Within ωB97M-V//ωB97X-D3(BJ), the gas-phase dissociative electron attachment e⁻ + MgCp2(NH3) → MgCp(NH3) + Cp⁻ (remark: not checked against measurements) is found to have a thermochemical reaction threshold ΔE(0 K) of 1.72 eV.
Within B2GP-PLYP-D3(BJ)//ωB97X-D3(BJ), the gas-phase ion-pair formation e⁻ + Mo(CO)(PH3) → Mo(PH3)⁻ (as loosely held pieces) + CO⁺ + e⁻ (remark: not checked against measurements; a ground state's spin is unsure; the neutral has a lower form) is found to have a thermochemical reaction threshold ΔE(0 K) of 15.28 eV.
Within r²SCAN-D4//ωB97X-D3(BJ), the gas-phase dissociative ionization e⁻ + BMe2(dmae) → BMe2 + dmae⁺ (rearranged) + 2 e⁻ (dmae: 2-dimethylaminoethoxo) (remark: not checked against measurements) is found to have a thermochemical reaction threshold ΔE(0 K) of 10.41 eV.
the gas-phase dissociative electron attachment e⁻ + MnCp(CO)2(N2) → Mn(CO)2(N2) + Cp⁻ was studied in PBE0-D3(BJ)//ωB97X-D3(BJ) (remark: not checked against measurements; the double hybrid and the other functionals disagree), where its thermochemical reaction threshold ΔE(0 K) equals 2.28 eV.
the gas-phase dissociative electron attachment e⁻ + ScCl2(OtBu) → ScCl(OtBu)⁻ + Cl was studied in PBE0-D3(BJ)//ωB97X-D3(BJ) (remark: not checked against measurements), where its thermochemical reaction threshold ΔE(0 K) equals 4.33 eV.
Within B2GP-PLYP-D3(BJ)//ωB97X-D3(BJ), the gas-phase dissociative electron attachment e⁻ + HfH(NMe2)2 → Hf(NMe2)2 + H⁻ (remark: not checked against measurements) is found to have a thermochemical reaction threshold ΔE(0 K) of 2.40 eV.
Within r²SCAN-D4//ωB97X-D3(BJ), the gas-phase dissociative ionization e⁻ + W(NtBu)(NMe2)2 → W(NtBu)(NMe2) + NMe2⁺ (rearranged) + 2 e⁻ (remark: not checked against measurements; a ground state's spin is unsure) is found to have a thermochemical reaction threshold ΔE(0 K) of 9.83 eV.
the gas-phase dissociative electron attachment e⁻ + PdH(hfac) → Pd(hfac) + H⁻ (hfac: hexafluoroacetylacetonato) was studied in PBE0-D3(BJ)//ωB97X-D3(BJ) (remark: not checked against measurements), where its thermochemical reaction threshold ΔE(0 K) equals 1.46 eV.
Within r²SCAN-D4//ωB97X-D3(BJ), the gas-phase ion-pair formation e⁻ + TePhCl → TePh⁺ + Cl⁻ + e⁻ (remark: not checked against measurements) is found to have a thermochemical reaction threshold ΔE(0 K) of 6.80 eV.
the gas-phase ion-pair formation e⁻ + RhCl(CO)3 → Rh(CO)3⁺ + Cl⁻ + e⁻ was studied in CCSD(T)//ωB97X-D3(BJ) (remark: not checked against measurements), where its thermochemical reaction threshold ΔE(0 K) equals 7.59 eV.
the dipolar dissociation (DD) channel e⁻ + C₂F₅CH=CH₂ → F⁻ + [CF₃CFCHCH₂]⁺ + e⁻ (gas phase) (parent molecule: 3,3,4,4,4-pentafluoro-1-butene) was studied in CCSD(T)//ωB97X-D3(BJ) (remark: not checked against measurements), where its thermochemical reaction threshold ΔE(0 K) equals 9.64 eV.
Within B2GP-PLYP-D3(BJ)//ωB97X-D3(BJ), the gas-phase dissociative electron attachment e⁻ + TaCl₄(Me-amd) → TaCl₄ + Me-amd⁻ (Me-amd: N,N'-dimethylacetamidinato) (remark: not checked against measurements) is found to have a thermochemical reaction threshold ΔE(0 K) of 2.66 eV.
Within ωB97M-V//ωB97X-D3(BJ), the gas-phase dissociative ionization e⁻ + SePhCl → SePh⁺ + Cl + 2 e⁻ (remark: not checked against measurements) is found to have a thermochemical reaction threshold ΔE(0 K) of 10.73 eV.
Within PBE0-D3(BJ)//ωB97X-D3(BJ), the gas-phase dissociative electron attachment e⁻ + NbCl4(OtBu) → NbCl4 + OtBu⁻ (remark: not checked against measurements) is found to have a thermochemical reaction threshold ΔE(0 K) of 1.68 eV.
the gas-phase ion-pair formation e⁻ + Co(vtms)(CO)2(NO) → Co(CO)2(NO)⁻ + SiMe3(vinyl)⁺ + e⁻ (vtms: vinyltrimethylsilane) was studied in ωB97M-V//ωB97X-D3(BJ) (remark: not checked against measurements; spin-contaminated), where its thermochemical reaction threshold ΔE(0 K) equals 8.58 eV.
Within B2GP-PLYP-D3(BJ)//ωB97X-D3(BJ), the gas-phase dissociative electron attachment e⁻ + PdF(acac) → Pd(acac) + F⁻ (acac: acetylacetonato) (remark: not checked against measurements) is found to have a thermochemical reaction threshold ΔE(0 K) of 0.08 eV.